First-principles data

hybrid DFT (HSE06) run on Mg2Pt5Au (Pbam), neutral Mg-on-Pt antisite (site 2 of 3), 32-atom cell, from the pure elements (remark: doubtful: it includes the strain energy of another functional's geometry) finished: defect formation enthalpy ΔHf = -1.00 eV
DFT (r2SCAN) run on Cd₅HgS₃Se₃ (P3m1), neutral point defect V_S (site 3 of 3), 36-atom simulation cell, with respect to the elemental phases finished: defect formation enthalpy ΔHf = 3.06 eV
HSE06+D3(BJ) run on Sn₂Pt₃SSe₉ (P3m1), neutral point defect V_Se (site 3 of 9), 45-atom simulation cell, with respect to the elemental phases (remark: doubtful: it includes the strain energy of another functional's geometry) finished: defect formation enthalpy ΔHf = 2.66 eV
DFT (PBEsol) run on MoCo₆Al (P6̄m2), neutral point defect Mo_Co (site 2 of 2), 24-atom simulation cell, with respect to the elemental phases finished: defect formation enthalpy ΔHf = 0.72 eV
TM run on Ag₂PbGeS₄ (Ama2), neutral point defect Ge_Pb, 32-atom simulation cell, with respect to the elemental phases (remark: doubtful: it includes the strain energy of another functional's geometry) finished: defect formation enthalpy ΔHf = 1.32 eV
r2SCAN+SOC run on Hf₆Ir₅Rh (P1̄), neutral point defect V_Ir (next to 8 Hf, 4 Ir and 2 Rh), 24-atom simulation cell, with respect to the elemental phases (remark: doubtful: it includes the strain energy of another functional's geometry) finished: defect formation enthalpy ΔHf = 2.48 eV
optPBE-vdW run on Si (P2₁/m), neutral point defect V_Si (site 3 of 9), 36-atom simulation cell, with respect to the elemental phases (remark: doubtful: it includes the strain energy of another functional's geometry) finished: defect formation enthalpy ΔHf = 2.88 eV
r2SCAN-L run on GaB₄P₅ (R3m), neutral point defect Liᵢ, 30-atom simulation cell, with respect to the elemental phases (remark: doubtful: it includes the strain energy of another functional's geometry) finished: defect formation enthalpy ΔHf = 1.18 eV
vdW-DF-cx run on SnGe₃Si₆ (Cm), neutral point defect V_Si (site 6 of 6), 30-atom simulation cell, with respect to the elemental phases (remark: doubtful: it includes the strain energy of another functional's geometry) finished: defect formation enthalpy ΔHf = 2.25 eV
hybrid DFT (HSE06) run on Nb₂Co₂GaBi (I4̄2d), neutral point defect V_Ga, 24-atom simulation cell, with respect to the elemental phases (remark: doubtful: it includes the strain energy of another functional's geometry) finished: defect formation enthalpy ΔHf = 5.64 eV
DFT (PBEsol) run on C (Fd-3m), neutral C vacancy, 54-atom cell, from the pure elements finished: defect formation enthalpy ΔHf = 6.23 eV; vs measured: C (graphite, P63/mmc): vacancy formation energy = 7 eV (experimental estimate)
DFT (PBEsol) run on Y2PdGa (Fm-3m), neutral Pd vacancy, 32-atom cell, from the pure elements finished: defect formation enthalpy ΔHf = 1.97 eV
r2SCAN+D4 run on Ag₂CuAl₄ (Imm2), neutral point defect V_Al (next to 2 Ag and 10 Al), 35-atom simulation cell, with respect to the elemental phases (remark: doubtful: it includes the strain energy of another functional's geometry) finished: defect formation enthalpy ΔHf = 0.62 eV
TM run on CsRbAg2HfSe4 (P2), neutral Hf-on-Ag antisite (site 2 of 2), 36-atom cell, from the pure elements (remark: doubtful: it includes the strain energy of another functional's geometry) finished: defect formation enthalpy ΔHf = 0.81 eV
r2SCAN+D3(BJ) run on Sr₃Ca₅ (R3̄m), neutral point defect V_Sr (next to 12 Sr), Ca-rich limit, 32-atom supercell finished: defect formation enthalpy ΔHf = 1.13 eV
DFT-LDA run on MgHgSe2 (I-42d), neutral Mg vacancy, 32-atom cell, from the pure elements (remark: doubtful: it includes the strain energy of another functional's geometry) finished: defect formation enthalpy ΔHf = 4.79 eV
DFT-LDA run on SnGe10Si (P3m1), neutral Si vacancy, 48-atom cell, from the pure elements (remark: doubtful: it includes the strain energy of another functional's geometry) finished: defect formation enthalpy ΔHf = 2.36 eV
r2SCAN+D3(BJ) run on InGa₅P₆ (Pmm2), neutral point defect In_Ga (site 2 of 3), 24-atom simulation cell, with respect to the elemental phases finished: defect formation enthalpy ΔHf = 0.49 eV
DFT (r2SCAN) run on MgFeCr₄O₈ (Imm2), neutral point defect Hᵢ, 28-atom simulation cell, with respect to the elemental phases finished: defect formation enthalpy ΔHf = 1.82 eV
DFT (r2SCAN) run on K₃NaP₂O₆F₂ (P3̄m1), neutral point defect V_F, 42-atom simulation cell, with respect to the elemental phases finished: defect formation enthalpy ΔHf = 5.54 eV
rev-vdW-DF2 run on La₂Pd₅Ge₂ (P4/mmm), neutral point defect V_Pd (14-fold site), 36-atom simulation cell, with respect to the elemental phases (remark: doubtful: it includes the strain energy of another functional's geometry) finished: defect formation enthalpy ΔHf = 1.81 eV
r2SCAN+SOC run on PtPdIn (C2/m), neutral point defect V_Pt (next to 4 In, 6 Pd and 2 Pt), 36-atom simulation cell, with respect to the elemental phases (remark: doubtful: it includes the strain energy of another functional's geometry) finished: defect formation enthalpy ΔHf = 0.80 eV
OFR2 run on TiMo₂Si₂C₅ (P3m1), neutral point defect V_C (site 1 of 5), 40-atom simulation cell, with respect to the elemental phases (remark: doubtful: it includes the strain energy of another functional's geometry) finished: defect formation enthalpy ΔHf = 0.93 eV
DFT (PBEsol) run on Ca₂AsH (Cmcm), neutral point defect V_H, 32-atom simulation cell, with respect to the elemental phases finished: defect formation enthalpy ΔHf = 1.29 eV